formula, space group, system, method, result
rhombohedral Zr4MoN5, R-3m, on the lattice of Ti4MoN5, PBE, DOS within ~0.2 eV of E_F 0.319 states/eV per atom
TaS2, -, "atomically thin sheet, +4% biaxial strain in its plane", PBEsol, DOS within ~0.2 eV of E_F 0.812 states/eV per atom; strain energy per atom 46.44 meV atom⁻¹; average in-plane stress (tensile positive) 5.658 N/m